Within PBEsol on r2SCAN+rVV10 geometries, the Ru/o-HfO2/Ru stack in short circuit ((111)-oriented Pca2_1 film, (0001)-oriented metal) (6 cation planes thick, hcp Ru strained to fit the film, abrupt single-domain model, polarization counted from cubic fluorite, with 1/2 F added for each outermost cation at its top interface, polarized away from the top interface) (remark: not checked against measurements) is found to have a shift of the top interface's electron barrier from the stoichiometric interface's of 0.46 eV.
Sr-doped polar orthorhombic Hf0.25Zr0.75O2 (Pca2₁) with Sr on 3.12% of cation sites and charge-compensating vacancies on 1.56% of O sites (stress-free, one quasi-random Zr24Hf7SrO63 cell, uniform polarization reversal with oxygen crossing the cation planes, through Pbcm) was studied in r2SCAN+rVV10, where its volume per cation site (at the transition state) equals 33.21 Å³ and its calculated band gap (at the transition state) equals 3.7 eV.
Within rev-vdW-DF2, the reaction Cu(CH3CH(CH3)NC(CH3)NC(CH3)CH3)* → Cu* + CH3CH(CH3)NC(CH3)NC(CH3)CH3* on Al/Cu-terminated θ-CuAl2(101) (remark: this method missed its lab check) is found to have an activation barrier from the adsorbed reactant of 0.20 eV.
ZrO2 (polar orthorhombic, No. 29) doped with Ba and W on 3.12% and 3.12% of the cation sites respectively (stress-free, one quasi-random Zr30BaWO64 cell) was studied in LDA (remark: not checked against measurements), where its lattice constant a equals 5.231 Å, its lattice constant b equals 5.041 Å and its lattice constant c equals 5.056 Å.